Computed values

crystal, system, theory, a_iso(¹¹B) [MHz], dipolar hyperfine coupling T of ¹¹B (A∥ = a_iso + 2T) [MHz], nuclear quadrupole coupling constant of ¹¹B [MHz], local spin population from Voronoi analysis [electrons]
h-BN, "Al-B pair (Al_B–B_N), at the measured lattice, charge +1, spin 1/2, about Cs symmetry, nucleus: B with 2 N at 1.40 to 1.46 Å and 1 B at 1.60 Å, 1.6 Å from the atom with the most spin, mean of 2 alike", DD-PBE0 on HSE06 geometries, -20.5, 2.49, 3.93, 0.030